ordered In0.25Al0.75As (space group I-42m, tetragonal) by HSE06 hybrid DFT → calculated least direct gap 2.16 eV
layered caesium antimony iodide by HSE06 hybrid DFT → calculated least direct gap 1.86 eV
HgTe (space group C2/c) by HSE06 hybrid DFT → calculated least direct gap 1.29 eV; vs experiment: HgTe (F-43m): band gap 0.0 eV (300 K)
Ba2 Cd2 P2 Te1 (space group R-3m, rhombohedral) by HSE06 hybrid DFT → calculated least direct gap 1.37 eV
Al1 Be2 C1 N1 (space group R3m, rhombohedral) by HSE06 hybrid DFT → calculated least direct gap 3.27 eV
LuOBr (lutetium oxide bromide) (space group R-3m, rhombohedral) by DFT (PBE) → calculated least direct gap 3.90 eV
KIF6 (potassium hexafluoroiodate(V)) (space group Pmn2_1, orthorhombic) by HSE06 hybrid DFT → calculated least direct gap 6.02 eV
Na2GeSi (space group C2/c) by HSE06 hybrid DFT → calculated least direct gap 1.46 eV